| formula | space group | system | method | remark | result |
|---|---|---|---|---|---|
| RhCl(CO) + Cl2 → RhCl3(CO) (gas phase, oxidative addition) | - | - | ωB97X-D3(BJ) | - | Δ_rS(298 K, 1 bar) -141.1 J/(mol K); zero-point vibrational energy contribution to the heat of reaction 5.8 kJ mol⁻¹ |
| reaction PtO(MeCp)* → Pt(MeCp)* + O* on Pt(111) | - | - | harmonic transition-state theory on r2SCAN+rVV10//rev-vdW-DF2 | the same calculation in rev-vdW-DF2 missed its lab check on barriers | log10 k_b (s⁻¹ per site, unit coverages) at 300 °C 7.1 |
| (2×1)-reconstructed Si(100) surface with each dimer atom capped by a single F | - | etch step (*Si)2SiF2 + Cl2(g) → (*Si)SiClF2 + *SiCl (Cl2 breaking the Si-Si back bond; once the site has reacted with 1 F2), computational cell spanning 1.18 nm² in the surface plane | r2SCAN+rVV10 | the molecule's second half may instead land elsewhere or escape | ZPE correction to ΔE_rxn (product relative to separated reactants) 0.05 eV |
| Ti | #194 | free-standing (0001) slab, 1.86 nm thick,, number of atomic layers: 8, T: 300 K, transport axis: [11-20] | DFT-r2SCAN | not checked against measurements; magnetic here, unlike the bulk, perhaps spuriously; functionals differ widely on its moments | ballistic conductance per unit width for a Fermi level shift of -0.2 eV 11.9 G₀/nm; ballistic conductance per unit width for a Fermi level shift of -0.1 eV 12.1 G₀/nm; ballistic conductance per unit width for a Fermi level shift of +0.1 eV 16.5 G₀/nm; ballistic conductance per unit width for a Fermi level shift of +0.2 eV 20.8 G₀/nm |
| SiH2I adsorbed on Ni/Si-terminated NiSi(111) precovered with 1.9 (EtCp) per nm² | - | 1.54 nm² cell | rev-vdW-DF2 | - | shortest bond from adsorbate Si to surface Si 2.35 Å; r(Si–H) within the adsorbate 1.50 Å; r(Si–I) within the adsorbate 2.51 Å |
| β-ZrF4(-111) | - | reaction Zr* + 4 F* + 3 HNMe2(g) → Zr vacancy + ZrF(NMe2)3(g) + 3 HF(g) at a top Zr atom (originally bonded to 6 F), 1.80 nm² cell | ωB97M-V//r2SCAN+rVV10 | r2SCAN+rVV10 missed its lab check on which materials etch | overall reaction energy, normalized per atom removed 6.32 eV |
| amorphous Ga-Zn oxide (Ga:Zn = 5:1) | - | Ga atom (neighbours O at 1.79, 1.79 and 1.83 Å; nearest metal Ga at 2.73 Å; 1.98 Å from the defect) at an O vacancy with one H 2.2 Å away (charge 0; as H on metal; the missing O was bonded to 2 Ga and 1 Zn; the metals nearest to the vacant site are Ga at 1.8 Å, Ga at 2.0 Å, Zn at 2.4 Å, Ga at 3.1 Å and Ga at 3.1 Å) | LAK on r2SCAN geometries | not checked against measurements; a learned potential made the glass; the isotropic part lacks core polarization; this form is never the stable one in HSE06 | isotropic hyperfine parameter for ⁶⁹Ga 495 MHz; smallest-magnitude principal component of the ⁶⁹Ga HFC tensor 433 MHz; principal value of A(⁶⁹Ga) with the second-largest magnitude 436 MHz; ⁶⁹Ga HFC tensor principal value of greatest magnitude 617 MHz |
| monoclinic HfO2(001) sandwiched between TiN(111) electrodes | - | Ti atom (bonded to 4 N at 2.05 to 2.11 Å and 1 O at 2.23 Å; bonded to the added N; in the electrode's outer plane) at interstitial N (1.4 Å outside the electrode's outer plane) in a stack | PBEsol ΔSCF on r2SCAN geometries | atoms' shifts narrowly missed their lab check; one small model of the interface | Ti 2p3/2 XPS peak position in binding energy (E_F = 0, calibrated to one measured peak) 455.12 eV; E_B(Ti 2p) − mean E_B(Ti 2p, defect-free electrode interior) -0.52 eV; Ti 2p initial-state shift with respect to the average binding energy in the electrode interior of the defect-free stack -0.45 eV; screening term of ΔBE(Ti 2p) vs. avg. BE inside the electrode without the defect -0.07 eV |